Calculated properties

Experiment gives HfO2 (phase not stated) a thermal conductivity of 1.73 W/(m K) (ceramic, density 9.0 g/cm3). With hybrid DFT (HSE06), we obtain for HfO2 in Pbcn, #60 (temperature: 300, grain: 20) a lattice thermal cond. κ_latt ∥ c (T = 300 K, HSE06, Boltzmann eq.) of 16.30 W/m-K.
With hybrid DFT (HSE06), we obtain for Re2Fe3Si8 in I41/a (temperature: 300) a lattice thermal cond. κ_latt ∥ c (T = 300 K, HSE06, Boltzmann eq.) of 7.51 W/m-K.
Calculations on MgGaAlSiN4 in I-4, #82 (temperature: 300) with hybrid DFT (HSE06) yield a lattice thermal cond. κ_latt ∥ c (T = 300 K, HSE06, Boltzmann eq.) of 68.19 W/m-K.
With hybrid DFT (HSE06), we obtain for KCuO2 in Cmcm, #63 (temperature: 300) a lattice thermal cond. κ_latt ∥ c (T = 300 K, HSE06, Boltzmann eq.) of 14.91 W/m-K.
Calculations on scheelite-type HfGeO4 (temperature: 300) with hybrid DFT (HSE06) yield a lattice thermal cond. κ_latt ∥ c (T = 300 K, HSE06, Boltzmann eq.) of 9.74 W/m-K.
With hybrid DFT (HSE06), we obtain for HgHfV2O8 in I-4, #82 (temperature: 300) a lattice thermal cond. κ_latt ∥ c (T = 300 K, HSE06, Boltzmann eq.) of 1.94 W/m-K.
With hybrid DFT (HSE06), we obtain for AlSiCN in P3m1, #156 (temperature: 300) a lattice thermal cond. κ_latt ∥ c (T = 300 K, HSE06, Boltzmann eq.) of 243.22 W/m-K.
Calculations on Li6VSe4Br3 in R3, #146 (temperature: 300) with hybrid DFT (HSE06) yield a lattice thermal cond. κ_latt ∥ c (T = 300 K, HSE06, Boltzmann eq.) of 2.21 W/m-K.